Formula, Symmetry, System, Theory, Remark, Result
W2IrNi, Pmm2, -3% uniaxial strain along [100], r2SCAN meta-GGA, -, V/N 13.9 A^3/atom
BaCaAs2, "P-6m2, hexagonal", +2% uniaxial strain along [1-100], r2SCAN meta-GGA, -, strain energy per atom 2.380 meV/atom; uniaxial stress σ (positive in tension) 1.222 GPa
Ti2BP, P63/mmc, -, PET-OMAD-S (machine-learned potential), -, ΔE_f -0.89 eV/atom
BaRh2Sn2, I4/mmm, -, r2SCAN meta-GGA, -, V/N 24.3 A^3/atom
Sr2Mg2PdPtSi4, "C222, orthorhombic", +1.5% biaxial strain in the (100) plane, r2SCAN meta-GGA, without LO-TO splitting, top zone-centre optical mode 371 cm^-1
MoGe, "P4/nmm, tetragonal", -, r2SCAN meta-GGA, -, bulk resistivity at room temperature 19.3 μΩ·cm
LuAuO2, "P63/mmc, hexagonal", -, MACE-MPA-0 (machine-learned potential), -, bulk elastic modulus 132 GPa
vacancy-ordered double perovskite Cs2HfBr6, -, -, DFT-LDA, -, calculated band gap 3.12 eV
wurtzite AlN, P63mc, "+2% uniaxial strain along [0001], other dimensions held", DFT (PBEsol), -, strain energy per atom 4.578 meV/atom; uniaxial stress σ (positive in tension) 7.134 GPa
Al3PAs2, "Imm2, orthorhombic", +1.5% biaxial strain in the (001) plane, DFT (PBEsol), -, "strain energy per atom 3.357 meV/atom; average in-plane normal stress (+ tensile, − compressive) 1.616 GPa"
PdGa5, "P-62m, hexagonal", -, r2SCAN meta-GGA, doubtful, average DOS within approximately ±0.2 eV of the Fermi level 0.337 states/eV per atom
kesterite Li2CuPS4, -, -, DFT-LDA, doubtful, electron effective mass 0.77 m₀